Simulation summary

Calculations on gaseous IrO2 (name: iridium dioxide) with binary-encounter-Bethe (BEB) theory on Hartree-Fock orbitals with an ωB97M-V threshold (remark: not checked against measurements; its ionization threshold is unsure) yield a total electron-impact ionization cross section at 15 eV of 0.573 Å² and a total electron-impact ionization cross section at 20 eV of 1.95 Å².